Computed values

When the transition state of the gas-phase oxidative addition NbCp(CO)3 + Si2H6 → Nb(SiH3)2Cp(CO)3 (singlet path) is calculated with ωB97X-D3(BJ), the breaking-bond distance r(Si–Si) is 2.38 angstrom, the Mayer bond order for the silicon–silicon bond being cleaved is 0.77, the Nb-Si distance (shorter forming bond) is 2.85 Å, the Nb-Si Mayer bond order (shorter forming bond) is 0.35, the Nb-Si distance (longer forming bond) is 3.09 Å and the Nb-Si Mayer bond order (longer forming bond) is 0.28.

We ran B3LYP-D4/C-PCM on the second transition state in the aqueous cleavage of the Si-Si bond of Si(SiH3)(SnH3)(OH)-SiH3 (a cluster model of SiGeSn) by HF2⁻ (3 further explicit waters, etchant at 1 mol/L, associative path; at this point: Si-Si breaks and 2 H transfers) and found that its Si–Si distance to the leaving group is 3.067 angstrom and its magnitude of the imaginary vibrational frequency is 116 1/cm.